Simulation summary

Within HSE06@PBE, rosiaite-type lead metaantimonate (+2.4% biaxial strain parallel to (10-10)) is found to have a computed smallest direct gap of 3.708 eV. Within PBE, hcp Zn (P63/mmc) (-1% uniaxial strain along [0001]) is found to have a density of states within about 0.2 eV of the Fermi level of 0.196 states/eV per atom, a mean Fermi velocity of 14.54 10⁵ m/s, an energy relative to the unstrained cell of 0.877 meV/atom and a uniaxial stress, positive in tension of -1.191 GPa. delta-AuSn (P = 1 GPa) was studied in LDA (VWN)+SOC, where its density of states within about 0.2 eV of the Fermi level equals 0.316 states/eV per atom and its mean Fermi velocity equals 11.00 10⁵ m/s. AsIn<sub>3</sub>NP (Cm) (+1.6% uniaxial deformation along [001]) was studied in TPSS, where its volume equals 23.2 Å³/atom. Within PBEsol, Co<sub>3</sub>Cu<sub>3</sub>FeNb (P-4m2) (uniaxial strain ∥ [001]: -3.6%, transverse dimensions constant) is found to have a computed band gap of 0.00 eV. AuIn<sub>3</sub> (C2/m) was studied in PBEsol, where its formation energy equals -0.09 eV/atom. Cu<sub>2</sub>Ni<sub>6</sub>PdSn<sub>3</sub> (P-3m1) was studied in PET-OMat-S (machine-learned potential), where its volume equals 13.6 Å³/atom. Within PBEsol, Hg<sub>2</sub>Pt (P4/mmm) (-3% uniaxial deformation along [110]) (remark: doubtful) is found to have a mean Fermi velocity of 9.235 10⁵ m/s. SiSn (Pm-3m) was studied in PBE, where its volume equals 21.3 Å³/atom. Within r2SCAN, YInN2 (Cm) (remark: doubtful) is found to have a hole mass (harmonic mean over directions) of 0.878 m_e. Within PBEsol, Al<sub>5</sub>As<sub>3</sub>P<sub>2</sub> (R3m) is found to have a volume of 21.9 Å³/atom. Cs2NaYCl6 (Fm-3m) was studied in GW (G0W0@PBE), where its computed smallest direct gap equals 8.003 eV.